First-principles data

Compound; System; Method; Force pulling the GeH back (at 124.71 fs) [eV/Å]; Force pulling the GeH back (at 154.81 fs) [eV/Å]; Force pulling the GeH back (at 187.88 fs) [eV/Å]
OH + H on Ge(100)-(2×1), one each per dimer, OH same-side along the row; recoil ejection of GeH from the surface, kick along the outward normal to the group GeH as a whole, which has 3 Ge-Ge bonds to the surface and whose Ge lies 2.12 Å below the highest atom, 1.28 nm² cell at 0 K, one trajectory after a recoil of 8.223 eV; r²SCAN molecular dynamics; 0.86; 0.13; 0.32